Calculated properties

NaInZrBr$_{6}$ (space group P$\bar{3}$1c) / r2SCAN+rVV10 / energy offset between the first and second valence bands 0.50 eV
Te$_{2}$Br (space group Pnma) / r2SCAN+rVV10 / energy offset between the first and second valence bands 0.00 eV
Na2BeSiO4 (space group P21/c) / DFT-r2SCAN / energy offset between the first and second valence bands 0.00 eV
Ag$_{2}$ZrSe$_{3}$ (space group P1) / DFT-r2SCAN / energy offset between the first and second valence bands 0.15 eV
BaBi$_{6}$O$_{4}$(AsO$_{4}$)$_{4}$ (space group P$\bar{1}$) / DFT-r2SCAN / energy offset between the first and second valence bands 0.02 eV
Cu$_{2}$HgSiSe$_{4}$ (space group I$\bar{4}$2m) / DFT-r2SCAN / energy offset between the first and second valence bands 0.00 eV
Rb$_{2}$Al$_{2}$Si$_{3}$O$_{10}$ (space group Fdd2) / DFT-r2SCAN / energy offset between the first and second valence bands 0.00 eV
Cs$_{3}$Au$_{2}$Br$_{11}$ (space group P2$_{1}$/c) / r2SCAN+rVV10 / energy offset between the first and second valence bands 0.00 eV
RaZr(AsO$_{4}$)$_{2}$ (space group C2/m) / DFT-r2SCAN / energy offset between the first and second valence bands 0.04 eV
NH4VO3 (space group Pbcm) / r2SCAN+rVV10 / energy offset between the first and second valence bands 0.00 eV
rock-salt BaSe (space group Fm-3m) / r2SCAN+rVV10 / energy offset between the first and second valence bands 0.00 eV
CuH10C10P2O2I (space group C2) / r2SCAN+rVV10 / energy offset between the first and second valence bands 0.34 eV
Ac2Sn2O7 (space group Fd-3m) / DFT-r2SCAN / energy offset between the first and second valence bands 0.00 eV
Tl$_{4}$Ta$_{2}$Se$_{11}$ (space group P$\bar{1}$) / r2SCAN+rVV10 / energy offset between the first and second valence bands 0.01 eV
Ti$_{3}$Au$_{4}$Sn$_{4}$ (space group I$\bar{4}$2m) / DFT-r2SCAN / energy offset between the first and second valence bands 0.22 eV
CaBi$_{2}$S$_{4}$ (space group Cmcm) / r2SCAN+rVV10 / energy offset between the first and second valence bands 0.03 eV